Computed values

Formula; Symmetry; Method; Lowest ω_opt(Γ) (< 0 if imaginary) [1/cm]
CdHg3SSeTe2; Cm, No. 8; PET-MAD-S 1.6 (machine-learned potential); 22.19